DFT results

DD-RSH-CAM gives C4Cl3CoO4Ge [R3] (pressure: 0.5 GPa) a theoretical smallest direct gap of 7.136 eV.

r²SCAN gives HgSc4As4Se [R3m] a theoretical smallest direct gap of 1.731 eV.